Computed values

formula	case	theory	remark	isotropic hyperfine parameter for ⁶⁹Ga [MHz]	principal value of A(⁶⁹Ga) with the smallest magnitude [MHz]	principal value of A(⁶⁹Ga) with the second-largest magnitude [MHz]	⁶⁹Ga HFC tensor principal value of greatest magnitude [MHz]
amorphous Ga-Zn mixed oxide with a molar Ga-to-Zn ratio of 5:1	Ga atom (neighbours O at 1.89, 1.90 and 1.99 Å; nearest metal Ga at 2.97 Å; 1.96 Å from the defect) with the most spin in its sphere at an O vacancy holding one H (charge 0; as H on metal; the missing O was bonded to 2 Ga and 1 Zn; nearest metals Ga at 1.9 Å, Ga at 2.0 Å, Zn at 2.3 Å, Ga at 3.2 Å and Ga at 3.3 Å)	HSE06 on r2SCAN geometries	not checked against measurements; a learned potential made the glass; it may ionize in a larger cell; this method's Ga and In couplings were 30 to 70% too small in two measured radicals; the isotropic part lacks core polarization; this form is never the stable one in HSE06	4889	4805	4806	5056
Ga2O3 in the amorphous phase	Ga atom (neighbours O at 1.88, 1.91 and 1.97 Å; nearest metal Ga at 2.81 Å; 1.73 Å from the defect) with the most spin in its sphere at an O vacancy (charge +1; the missing O was bonded to 3 Ga; nearest metals Ga at 1.7 Å, Ga at 2.3 Å, Ga at 3.1 Å, Ga at 3.3 Å and Ga at 3.6 Å)	HSE06 on r2SCAN geometries	not checked against measurements; a learned potential made the glass; this method's Ga and In couplings were 30 to 70% too small in two measured radicals; the isotropic part lacks core polarization; this form is never the stable one in HSE06	4176	4090	4090	4347
amorphous InGaZnO4 of low density (5.53 g/cm³)	Ga atom (neighbours O at 1.79, 1.85, 1.85 and 1.91 Å; nearest metal Ga at 3.13 Å; 4.39 Å from the defect) at an O vacancy (charge +1; the missing O was bonded to 1 In and 2 Ga; nearest metals Ga at 1.7 Å, In at 1.8 Å, Ga at 2.5 Å, Zn at 3.4 Å and In at 3.4 Å)	r²SCAN	not checked against measurements; a learned potential made the glass; this method's Ga and In couplings were 30 to 70% too small in two measured radicals; the isotropic part lacks core polarization; this form is never the stable one in HSE06	57.2	54.2	54.7	62.6